[r2SCAN+rVV10] HgGeSe (P21/m): crystallographic density Dx = 7.65 g/cm3, formation energy ΔEcp relative to the most competing phases = 75 meV atom⁻¹, atomization energy per atom = 2.58 eV atom⁻¹, DOS at EF = 0.04 per eV per atom